DFT results

Task: estimate the r2SCAN+DMFT at 600 K with no U on the anions result for SmTi4N6 (Cmcm) (remark: 4f levels left out).
Answer: ratio of DMFT to DFT optical spectral weight up to 0.5 eV 95 %, daylight transmittance at a film thickness of 10 nm from dynamical mean-field theory 63.4 %, DMFT solar absorptance of a flat metal surface 67 %, DMFT-calculated linear absorption coefficient for 633 nm light 8.2 per μm, DMFT reflectance at 633 nm 25 % and E_g from paramagnetic DMFT optics 0.0 eV

Q: What does r2SCAN+DMFT at 600 K with no U on the anions give for orthorhombic TiIrO4 (Cmmm, #65)?
A: The ratio of DMFT to DFT optical spectral weight up to 0.5 eV is 90 %, the daylight transmittance at a film thickness of 10 nm from dynamical mean-field theory is 70 %, the DMFT solar absorptance of a flat metal surface is 72 %, the DMFT-calculated linear absorption coefficient for 633 nm light is 5.2 per μm, the DMFT reflectance at 633 nm is 18 % and the E_g from paramagnetic DMFT optics is 0.0 eV.